First-principles data

rhombohedral ZnAlSbTe (space group #160), valence-band holes; r²SCAN with spin–orbit coupling; (S²σ/τ)_max at T = 300 K 5.1 ×10¹⁰ W/(m K² s); (S²σ/τ)_max at T = 600 K 16 ×10¹⁰ W/(m K² s); (S²σ/τ)_max at T = 900 K 31 ×10¹⁰ W/(m K² s)
Ca6TiO8 (space group Fm-3m), holes; HSE06 with spin–orbit coupling; (S²σ/τ)_max at T = 300 K 18 ×10¹⁰ W/(m K² s); (S²σ/τ)_max at T = 600 K 33 ×10¹⁰ W/(m K² s); (S²σ/τ)_max at T = 900 K 37 ×10¹⁰ W/(m K² s)
Ba2SrWO6 (space group R-3), holes; r²SCAN with spin–orbit coupling; (S²σ/τ)_max at T = 300 K 27 ×10¹⁰ W/(m K² s); (S²σ/τ)_max at T = 600 K 28 ×10¹⁰ W/(m K² s); (S²σ/τ)_max at T = 900 K 31 ×10¹⁰ W/(m K² s)
Cu2CdSiS4 (space group Pmn21), electrons; HSE06 with spin–orbit coupling; maximum PF/τ at 900 K with a Seebeck coefficient of at least 100 μV/K in magnitude 9.9 ×10¹⁰ W/(m K² s)
hexagonal Sr7H12Br2 (space group #174), negative charge carriers (e⁻); r²SCAN with spin–orbit coupling; (S²σ/τ)_max at T = 300 K 11 ×10¹⁰ W/(m K² s); (S²σ/τ)_max at T = 600 K 27 ×10¹⁰ W/(m K² s); (S²σ/τ)_max at T = 900 K 34 ×10¹⁰ W/(m K² s)
huntite-type thulium aluminium borate, negative charge carriers (e⁻); r²SCAN with spin–orbit coupling; (S²σ/τ)_max at T = 300 K 13 ×10¹⁰ W/(m K² s); (S²σ/τ)_max at T = 600 K 17 ×10¹⁰ W/(m K² s); (S²σ/τ)_max at T = 900 K 16 ×10¹⁰ W/(m K² s)
BaYAgSe2S (space group Cmcm), holes; HSE06 with spin–orbit coupling; (S²σ/τ)_max at T = 300 K 5.2 ×10¹⁰ W/(m K² s); (S²σ/τ)_max at T = 600 K 15 ×10¹⁰ W/(m K² s); (S²σ/τ)_max at T = 900 K 29 ×10¹⁰ W/(m K² s)
MgInAlS4 (space group I-4), holes; r²SCAN with spin–orbit coupling; (S²σ/τ)_max at T = 300 K 22 ×10¹⁰ W/(m K² s); (S²σ/τ)_max at T = 600 K 29 ×10¹⁰ W/(m K² s); (S²σ/τ)_max at T = 900 K 32 ×10¹⁰ W/(m K² s)
orthorhombic YMoN3 (space group #40), negative charge carriers (e⁻); HSE06 with spin–orbit coupling; (S²σ/τ)_max at T = 300 K 7.4 ×10¹⁰ W/(m K² s); (S²σ/τ)_max at T = 600 K 14 ×10¹⁰ W/(m K² s); (S²σ/τ)_max at T = 900 K 21 ×10¹⁰ W/(m K² s)
Cu3PS4 (space group I-42m), holes; r²SCAN with spin–orbit coupling (remark: The undoped crystal's own electrons and holes change the coefficient by 10 μV/K or more up to 10¹⁸ per cm³ at 900 K, and the second set's often at heavier doping and lower temperature too. Those values hang on the gap, and on giving electrons and holes the same relaxation time. r2SCAN usually makes a gap too narrow. HSE06 gives these bands a gap of 2.11 eV); (S²σ/τ)_max at T = 300 K 50 ×10¹⁰ W/(m K² s); (S²σ/τ)_max at T = 600 K 89 ×10¹⁰ W/(m K² s); (S²σ/τ)_max at T = 900 K 100 ×10¹⁰ W/(m K² s)
Cu2WS4 (space group P-42m), electrons; r²SCAN with spin–orbit coupling; (S²σ/τ)_max at T = 300 K 8.8 ×10¹⁰ W/(m K² s); (S²σ/τ)_max at T = 600 K 23 ×10¹⁰ W/(m K² s); (S²σ/τ)_max at T = 900 K 33 ×10¹⁰ W/(m K² s)
YAg3Se3 (space group R-3), electrons; r²SCAN with spin–orbit coupling; (S²σ/τ)_max at T = 300 K 1.6 ×10¹⁰ W/(m K² s); (S²σ/τ)_max at T = 600 K 4.5 ×10¹⁰ W/(m K² s); (S²σ/τ)_max at T = 900 K 8.2 ×10¹⁰ W/(m K² s)
orthorhombic CsNa3P4O12·4H2O (space group #44), negative charge carriers (e⁻); r²SCAN with spin–orbit coupling; (S²σ/τ)_max at T = 300 K 3.1 ×10¹⁰ W/(m K² s); (S²σ/τ)_max at T = 600 K 8.5 ×10¹⁰ W/(m K² s); (S²σ/τ)_max at T = 900 K 15 ×10¹⁰ W/(m K² s)
cubic hafnium diphosphate (HfP2O7) (space group #205), negative charge carriers (e⁻); HSE06 with spin–orbit coupling; (S²σ/τ)_max at T = 300 K 11 ×10¹⁰ W/(m K² s); (S²σ/τ)_max at T = 600 K 22 ×10¹⁰ W/(m K² s); (S²σ/τ)_max at T = 900 K 25 ×10¹⁰ W/(m K² s)
tetragonal AgGaGeSe4 (space group #82), valence-band holes; r²SCAN with spin–orbit coupling; (S²σ/τ)_max at T = 300 K 43 ×10¹⁰ W/(m K² s); (S²σ/τ)_max at T = 600 K 54 ×10¹⁰ W/(m K² s); (S²σ/τ)_max at T = 900 K 54 ×10¹⁰ W/(m K² s)
double perovskite Sr2NdTaO6, negative charge carriers (e⁻); r²SCAN with spin–orbit coupling; (S²σ/τ)_max at T = 300 K 17 ×10¹⁰ W/(m K² s); (S²σ/τ)_max at T = 600 K 41 ×10¹⁰ W/(m K² s); (S²σ/τ)_max at T = 900 K 62 ×10¹⁰ W/(m K² s)